Calculated properties

Crystal & Case & Functional & Remark & Result \\
\hline
gaseous MgH2 & name: magnesium dihydride & B2GP-PLYP-D3(BJ)//ωB97X-D3(BJ) & not checked against measurements & vertical ionization energy 9.67 eV; adiabatic ionization energy (the cation is in loosely held pieces) 7.25 eV \\
gaseous SnMe2(NH2) & name: amidodimethyltin & ωB97M-V//ωB97X-D3(BJ) & not checked against measurements & vertical ionization energy 7.11 eV; adiabatic ionization energy 6.18 eV; vertical electron affinity 0.95 eV; adiabatic electron affinity 1.63 eV; anion vertical detachment energy 2.20 eV \\
gaseous Sc(NH2) & name: amidoscandium & B2GP-PLYP-D3(BJ)//ωB97X-D3(BJ) & not checked against measurements; spin-contaminated; not a one-electron transition, so may not be a spectrum's first strong band & vertical ionization energy 6.18 eV \\
gaseous Te(SiMe3)2 & name: bis(trimethylsilyl)tellurium & r2SCAN-D4//ωB97X-D3(BJ) & not checked against measurements & vertical ionization energy 7.55 eV; adiabatic ionization energy 7.24 eV \\
gaseous SiMe3 & name: trimethylsilyl radical & ωB97M-V//ωB97X-D3(BJ) & not checked against measurements & vertical ionization energy 7.11 eV; adiabatic ionization energy 6.05 eV; vertical electron affinity 0.31 eV; anion vertical detachment energy 1.44 eV \\
gaseous Y(OH)2 & name: dihydroxoyttrium & PBE0-D3(BJ)//ωB97X-D3(BJ) & not checked against measurements & vertical ionization energy 5.75 eV; adiabatic ionization energy 5.65 eV; vertical electron affinity 0.62 eV; adiabatic electron affinity 0.66 eV; anion vertical detachment energy 0.68 eV \\
gaseous N2 & name: nitrogen & CCSD(T)//ωB97X-D3(BJ) & - & vertical ionization energy 15.59 eV; adiabatic ionization energy 15.54 eV \\
gaseous ZnHI & name: hydridoiodozinc & ωB97M-V//ωB97X-D3(BJ) & not checked against measurements & vertical ionization energy 9.65 eV; adiabatic ionization energy 9.50 eV; adiabatic electron affinity 0.49 eV \\
gaseous WCl5(C2H4) & name: pentachloro(ethylene)tungsten & r2SCAN-D4//ωB97X-D3(BJ) & not checked against measurements & vertical ionization energy 8.20 eV; adiabatic ionization energy 8.09 eV; vertical electron affinity 2.88 eV; adiabatic electron affinity 3.23 eV; anion vertical detachment energy 3.41 eV \\
gaseous MgCp(SMe) & name: (cyclopentadienyl)(methanethiolato)magnesium & ωB97M-V//ωB97X-D3(BJ) & not checked against measurements & vertical ionization energy 8.29 eV; adiabatic ionization energy 8.07 eV; adiabatic electron affinity 0.17 eV; anion vertical detachment energy 0.88 eV \\
gaseous Ga(OMe)2 & name: dimethoxogallium & B2GP-PLYP-D3(BJ)//ωB97X-D3(BJ) & not checked against measurements & vertical ionization energy 8.21 eV; adiabatic ionization energy 7.31 eV; vertical electron affinity 1.55 eV; adiabatic electron affinity 2.14 eV; anion vertical detachment energy 2.60 eV \\
gaseous AlH3(SMe2) & name: (dimethyl sulfide)trihydridoaluminium & ωB97M-V//ωB97X-D3(BJ) & not checked against measurements & vertical ionization energy 9.98 eV; adiabatic ionization energy 8.83 eV; adiabatic electron affinity (the anion is in loosely held pieces) 0.40 eV; anion vertical detachment energy (the anion is in loosely held pieces) 3.91 eV \\